the gas-phase reaction TaCl4(NHEt) → TaCl4(NH2) + C2H4 by r²SCAN-D4//PBE0-D3(BJ) (remark: not checked against measurements) => ΔH$_{rxn}$ at 298 K 77.4 kJ/mol